- Ni3Fe2(SeO3)6·2H2O (P-1): r²SCAN+U incompressibility 46 GPa
- β-vanadyl sulfate: r²SCAN+U incompressibility 63 GPa
- Cs<sub>2</sub>In<sub>2</sub>(Te<sub>4</sub>O<sub>10</sub>)(TeO<sub>3</sub>)<sub>2</sub> (P-1, #2): DFT-r2SCAN incompressibility 33 GPa
- HfTi<sub>2</sub>O<sub>6</sub> (C2/m, #12): DFT-r2SCAN incompressibility 174 GPa
- Cd3(AsO4)2 (P21/c): r²SCAN+rVV10 incompressibility 83 GPa
- Mg<sub>30</sub>FeGeO<sub>32</sub> (P4/mmm, #123): r²SCAN+U incompressibility 165 GPa
- Ti2VO5 (C2/c): DFT-r2SCAN incompressibility 197 GPa
- Sc<sub>3</sub>In<sub>2</sub>Te<sub>6</sub> (C2/m, #12): r²SCAN+rVV10 incompressibility 36 GPa